r2SCAN+rVV10 run on AlCl3 adsorbed on α-cristobalite SiO2(101) with 4.9 OCH3 per nm², coverage 0.61 per nm², intact (remark: not checked against measurements; at best metastable, as a reacted form is lower in r2SCAN+rVV10) finished: adsorption energy E_ads, with ½ E(Al2Cl6) as the adsorbate reference = -0.92 eV
PBE0-D3(BJ) on r2SCAN+rVV10 geometries run on hydrogenated a-SiC containing 42 atom % H (Si40C44H60 supercell), reaction Si-CH3 + H2O → Si-OH + CH4 of one molecule with one Si-CH3 bond, at one 1.88 Å bond picked for a low transition state, with the attacked Si bonded to 2 C and 2 Si, and the leaving C to 3 H and 1 Si at angles of 108°, 109° and 114° to the bond (remark: the glass is a bond-switching model) finished: computed zone-center band gap of the bare supercell before adding the molecule = 4.35 eV, computed reactant-state energy gap of the cell at the Gamma point (molecule alongside) = 4.36 eV, computed transition-state band gap at Γ = 4.27 eV, computed product-state energy gap of the cell at the Gamma point = 4.40 eV
HSE06-D3(BJ)//r2SCAN+rVV10 with a ωB97M-V cluster correction run on Si(111) with one F on each top Si atom, etch step (*Si)3Si• + HBr(g) → (*Si)3SiBr + H(g) (the dangling bond taking Br from HBr), surface unit cell of 1.15 nm² (remark: not checked against measurements) finished: binding energy of the reactant on the surface before reaction (negative if bound) = -0.29 eV, reaction energy at infinite separation of both reactants and products = 0.21 eV, reaction energy with products still adsorbed, relative to the separated reactants = 0.26 eV, ΔE_des of the gaseous product = -0.06 eV
HSE06 ΔSCF on r2SCAN+rVV10 geometries run on (0001) face of beta-Si3N4 bearing 6.0 NH2 and 6.0 NH species per square nanometre, Cl atom (bonded to Si; one of 2 alike) of intact adsorbed SiCl2, surface concentration Γ = 0.67 nm⁻² (remark: its lab check passed, but had no case like this; at best metastable, as a reacted form is lower) finished: Cl 2p3/2 XPS binding energy referred to the vacuum level of the surface before adsorption and calibrated to a single measured peak = 202.61 eV
HISS run on β-gallium oxide (C2/m, No. 12), carbon at the oxygen position (CO), O site surrounded by 3 Ga atoms averaging 1.91 Å away, m_tot(q = +4) = 0 μB, m_tot(q = +3) = 1 μB, q = +4 not in its ground-state configuration (remark: it has rearranged away from the named sites; one charge is never the lowest (negative U); an unsure charge correction; such values missed their lab check) finished: emission bandwidth at 0 K for electron capture by a center of charge +4 = 0.57 eV
r2SCAN-D4//PBE0-D3(BJ) run on gaseous [V(NMe2)4]2 (remark: a ground state's spin is unsure) finished: broken-symmetry singlet–triplet energy difference, E(BS singlet) − E(triplet) = 0.0 kJ/mol
RPBE ΔSCF on r2SCAN+rVV10 geometries run on Ru(0001) slab with an ordered (2×2) overlayer of O adatoms in threefold hcp positions (¼ monolayer), C atom (bonded to H, 2 C and Ru, and to Ru of the surface) of intact adsorbed RuCp2, surface concentration Γ = 0.99 nm⁻² (remark: not checked against measurements) finished: C 1s core-level shift relative to C bonded to H, 2 C and Ru in gas-phase RuCp2 (adsorbate-free surface's work function added) = -0.44 eV
rev-vdW-DF2 with spin-orbit coupling run on a 4-layer stack of MoS2 in AbA BcB AbA BcB stacking, sites lettered from the bottom, anions in capitals, doped by two symmetric gates, carriers at 300 K, atoms held fixed (remark: not checked against measurements; rough if the carriers fill a light pocket) finished: Fermi-level offset EF − Ev at a p-type sheet carrier concentration of 3×10¹³ cm⁻² = -83 meV, Fermi-level offset EF − Ev at a p-type sheet carrier concentration of 1×10¹³ cm⁻² = -20 meV, Fermi-level offset EF − Ev at a p-type sheet carrier concentration of 0.3×10¹³ cm⁻² = 23 meV, Fermi level relative to the conduction band minimum at an electron density of 0.3×10¹³ cm⁻² = -58 meV, Fermi level relative to the conduction band minimum at an electron density of 1×10¹³ cm⁻² = -24 meV, Fermi level relative to the conduction band minimum at an electron density of 3×10¹³ cm⁻² = 10 meV
DLPNO-CCSD(T)/CBS//B3LYP-D4 plus ωB97M-V/SMD solvation run on the aqueous reaction HF + H14Si9 (SMILES [SiH2]1[SiH]2[SiH2][SiH]3[SiH2][SiH]1[SiH2][SiH]3[SiH2]2) → H13FSi9 (SMILES F[Si]12[SiH2][SiH]3[SiH2][SiH]([SiH2][SiH]1[SiH2]3)[SiH2]2) + H2, undissociated molecules at 1 mol/L in pure water, no explicit solvent (remark: checked against only a few measurements; the continuum hydrates HF too weakly) finished: change in Gibbs energy on reaction at 25 °C = -63.7 kJ/mol
PBEsol ΔSCF on r2SCAN+rVV10 geometries run on Ir(111) slab with a p(2×2) array of O adatoms in threefold fcc positions (¼ monolayer), Si atom (bonded to N and 3 C; one of 2 alike) of intact adsorbed SiMe3(NHSiMe3), surface concentration Γ = 0.98 nm⁻² (remark: not checked against measurements) finished: core-level Si 2p3/2 binding-energy shift (relative to Si bonded to N and 3 C in gaseous SiMe3(NHSiMe3), after adding the adsorbate-free surface's work function) = -0.42 eV
ωB97M-V//ωB97X-D3(BJ) run on the gas-phase dissociative ionization e⁻ + SiMe3(CF3) → SiMe3⁺ + CF3 + 2 e⁻ (remark: not checked against measurements) finished: thermochemical onset at 0 K = 10.20 eV
r2SCAN with semicore states run on a-InGaZnO4 (cooling rate 3 K/ps), O atom (bonded to 1 In, 1 Ga and 2 Zn at 1.85 to 2.14 Å), no defects, quench #3 (remark: such values missed their lab check; a learned potential made the glass; the sign means little, as η is near 1) finished: C_Q(¹⁷O) = 2.27 MHz
LDA on r2SCAN+rVV10 geometries run on zero-bias MIM junction of FE Hf0.5Zr0.5O2(001) (Pca2_1) with Mo(110) on both sides, tFE = 6 cation layers, cation-ordered, Mo (bcc) strained to the FE, abrupt interfaces, single domain, P referenced to Fm-3m fluorite (remark: the same calculation in HSE06 missed its lab check; the film is so thin that its interfaces distort its middle) finished: EC − EF at the interface that the polarisation points away from = 1.26 eV, electron barrier height for polarization directed toward the interface = 1.11 eV, Φp (P pointing away from the interface) = 2.75 eV, hole SBH at the interface on the head side of the polarization vector = 2.89 eV
LAK ΔSCF on r2SCAN geometries run on amorphous In-Ga-Zn oxide (In:Ga:Zn = 3:1:1), Ga atom (with a share of the trapped electrons; neighbours O at 1.78, 1.92 and 2.02 Å; nearest metal Ga at 2.34 Å; 3.4 Å from the defect) at interstitial H (charge -1; as a hydroxyl; nearest metals Ga at 2.5 Å, In at 2.7 Å, In at 3.0 Å, In at 3.0 Å and In at 3.3 Å) (remark: not checked against measurements; a learned potential made the glass; it may ionize in a larger cell; metals trap two of the electrons, and in HSE06 such forms are almost never as stable as charge +1; includes a lasting rearrangement of the glass; without the cell's charged background, about 0.2 eV higher per unit of positive charge) finished: Ga 2p core-level binding energy shift relative to the Ga average in the defect-free film = -0.94 eV
optB88-vdW//rev-vdW-DF2 run on SiBr3Cl on the Si-terminated C49-TiSi2(021) surface (a < c < b) (remark: the same calculation in rev-vdW-DF2 missed its lab check) finished: chemisorption or physisorption energy (negative if bound) = -0.55 eV, formation energy ΔEf with respect to gaseous HCl, SiH4, HBr and H2 = -3.68 eV
r2SCAN + T-matrix run on 4H-silicon carbide (P63mc, No. 186), calcium at the carbon position (CaC), 4H polytype, hexagonal (h) C site, charge -1, 1 unpaired electron, Ca relaxed off the site (remark: not checked against measurements; the defect's scattering is probably a little low; a weak resonance can come from the cell's size; leaves out scattering by the defect's spin or reorientation; rough, as an atom is too loosely held to be harmonic; its structure depends on the supercell's size) finished: resonance frequency for phonon scattering = 2.0 THz
optB88-vdW//rev-vdW-DF2 run on NiAl(110) slab with Al/Ni termination carrying adsorbed Al(N(CH3)2) (remark: the same calculation in rev-vdW-DF2 missed its lab check) finished: formation energy referenced to solid Al and gas-phase CH4, NH3 and H2 = 0.50 eV
B2GP-PLYP-D3(BJ)//ωB97X-D3(BJ) run on H⁺ + S + 2e⁻ channel in the electron ionization of gas-phase SH (remark: not checked against measurements) finished: thermochemical onset at 0 K = 17.11 eV
harmonic transition-state theory on RPBE//rev-vdW-DF2 run on elementary step Mo(NH)F* → Mo(HF)N* on β-Mo2N(001) with Mo/N termination (remark: the barrier may be far too high, as the path may not begin at the reactant's lowest pose) finished: log10 of the forward rate coefficient in s⁻¹ at 200 °C = -10.7, log10 of the forward rate coefficient in s⁻¹ at 300 °C = -6.5, log10 of the forward rate coefficient in s⁻¹ at 400 °C = -3.6, log10 of the reverse rate constant in s⁻¹ at 300 °C = 9.3
ωB97X-D3(BJ) run on gaseous WF6, name: tungsten hexafluoride finished: zero-point energy = 0.400 eV, lowest vibrational frequency in the harmonic approximation = 139 cm-1, largest harmonic wavenumber = 787 cm-1
optB88-vdW//r2SCAN+rVV10 run on bare Mo(110), MoCl5 adsorbed on a full inhibitor layer of pivalic acid (bound by tBuCOOH → C5H9O* + O* + ½ H2; 2.6 per nm²), 1.54 nm² cell (remark: not checked against measurements; it binds more strongly between the inhibitors; the adsorbed precursor is ionized, so this holds only at about one per cell) finished: E_ads of the molecule (negative = bound) = -1.00 eV
ωB97X-D3(BJ) run on the reactant complex of the gas-phase abstraction TiF4 + H → TiF3 + HF, doublet finished: molar entropy at 298 K and 1 bar referenced to the isolated reactants = -51.9 J/(mol K), Hirshfeld group charge Q of the atoms originating from the first reactant = -0.04 e, spin density summed over the first reactant's atoms = 0.05
DLPNO-CCSD(T)/CBS//B3LYP-D4 plus ωB97M-V/SMD solvation run on Si–Cl bond-breaking reaction in water between NH3 and the Si(SiH3)3–Cl cluster model of halogen-etched Si, associative attack at 1 molar etchant, with 3 more water molecules included explicitly (remark: this method missed its lab check; rough, as its top isn't a saddle) finished: free energy of activation ΔG_act (25 °C, max. rise from reactants or any prior minimum) = 54.7 kJ/mol, log10(k_Eyring/s⁻¹) per bond at 25 °C with 1 mol/L etchant = 3.2
r2SCAN run on cubic indium phosphide (F-43m, No. 216), Fe substituting for In at the (110) antiphase boundary, after a lateral shift from the ideal structure, charge state 0 (remark: an electronic state is unsure; a structure wasn't relaxed in its final electronic state) finished: magnetic moment of Fe at the site nearest the fault plane = 3.09 μB, μ(Fe) far from the fault = 3.66 μB
HSE06 run on wurtzite-type Al0.67Sc0.33N with magnesium substituted on 4.17% and hafnium on 4.17% of the cation sites, zero stress, one Al28Sc16Hf2Mg2N48 special quasirandom structure (SQS), single-domain (remark: not checked against measurements) finished: piezoelectric coefficient e33 = 2.72 C m⁻², piezoelectric coefficient e31 = -0.73 C m⁻², piezoelectric coefficient e15 = -0.22 C m⁻², effective piezoelectric stress coefficient e31,f of a clamped film = -2.69 C m⁻²
B2GP-PLYP-D3(BJ)//ωB97X-D3(BJ) run on gas-phase dissociative electron attachment e⁻ + BMe2(OAc) → BMe(OAc) + CH3⁻ (remark: not checked against measurements) finished: thermochemical onset at 0 K = 3.47 eV
PBEsol + Boltzmann transport with a constant relaxation time run on NiAs-type platinum monobismuthide, after r2SCAN structural relaxation (remark: the same calculation in r2SCAN missed its lab check on Hall coefficients for a constant mean free path) finished: normal Hall coefficient at 295 K (low field along a, negative for n-type conduction) = -0.785 ×10⁻¹⁰ m³/C, RH (ordinary, B → 0, B ∥ c, T = 295 K, negative if electron-like) = -0.822 ×10⁻¹⁰ m³/C, low-field ordinary Hall constant at 295 K, averaged over field directions (positive if hole-like) = -0.797 ×10⁻¹⁰ m³/C
B2GP-PLYP-D3(BJ)//ωB97X-D3(BJ) run on gas-phase dissociation SnMe(NMe2)2 → Sn(NMe2)2 + CH3 (remark: not checked against measurements) finished: ΔE_diss(0 K) = 0.82 eV
ωB97M-V//ωB97X-D3(BJ) run on gas-phase dissociation Al(O)Me → AlMe + O (remark: not checked against measurements) finished: ΔE_diss(0 K) = 5.13 eV
RPBE//rev-vdW-DF2 run on reaction Co(tmeda)Cl* → CoCl* + tmeda* on Al/Co-terminated CoAl(110), tmeda: tetramethylethylenediamine (remark: only an estimate, as no saddle converged) finished: Ea from the adsorbed reactant = 0.55 eV
binary-encounter-Bethe (BEB) theory on Hartree-Fock orbitals with an ωB97M-V threshold run on gaseous CH2BrI, name: bromoiodomethane (remark: not checked against measurements) finished: total ionization cross section at an incident electron energy of 70 eV = 11.7 Å², total ionization cross section at an incident electron energy of 100 eV = 10.8 Å², total ionization cross section at an incident electron energy of 200 eV = 8.06 Å², total ionization cross section at an incident electron energy of 500 eV = 4.50 Å², total ionization cross section at an incident electron energy of 1000 eV = 2.67 Å²
ωB97X-D3(BJ) run on gaseous RuI2⁺, sextet, cation of: ruthenium diiodide (remark: a ground state's spin is unsure) finished: mode 1 harmonic frequency (3 modes sorted low to high) = 47 cm-1, mode 2 harmonic frequency (3 modes sorted low to high) = 237 cm-1, mode 3 harmonic frequency (3 modes sorted low to high) = 303 cm-1